r2SCAN meta-GGA run on AlB12C2 (space group Cm), at 600 K finished: cutoff frequency for 50% of the phonon heat transport in 100 nm grains = 224 1/cm, cutoff frequency for 90% of the phonon heat transport in 100 nm grains = 514 1/cm
r²SCAN+U run on monoclinic NiCo2SiO4 (space group Cm, monoclinic), at 300 K finished: cutoff frequency for 50% of the phonon heat transport in 100 nm grains = 78 1/cm, cutoff frequency for 90% of the phonon heat transport in 100 nm grains = 167 1/cm
r2SCAN meta-GGA run on Ac2O2Se (space group P-3m1), at 300 K finished: cutoff frequency for 50% of the phonon heat transport in 100 nm grains = 69 1/cm, cutoff frequency for 90% of the phonon heat transport in 100 nm grains = 126 1/cm
r2SCAN meta-GGA run on orthorhombic BaSnSi2O6 (space group Cmcm, orthorhombic), at 300 K finished: cutoff frequency for 50% of the phonon heat transport in 100 nm grains = 71 1/cm, cutoff frequency for 90% of the phonon heat transport in 100 nm grains = 456 1/cm
r2SCAN meta-GGA run on tetragonal sodium zinc phosphide NaZnP (space group P4/nmm, tetragonal), at 300 K finished: cutoff frequency for 50% of the phonon heat transport in 100 nm grains = 71 1/cm, cutoff frequency for 90% of the phonon heat transport in 100 nm grains = 167 1/cm
r2SCAN meta-GGA run on hexagonal SrGaAsO (space group P63mc, hexagonal), at 600 K finished: cutoff frequency for 50% of the phonon heat transport in 100 nm grains = 81 1/cm, cutoff frequency for 90% of the phonon heat transport in 100 nm grains = 153 1/cm
r2SCAN meta-GGA run on double perovskite Sr2HoNbO6, at 600 K finished: cutoff frequency for 50% of the phonon heat transport in 100 nm grains = 64 1/cm, cutoff frequency for 90% of the phonon heat transport in 100 nm grains = 261 1/cm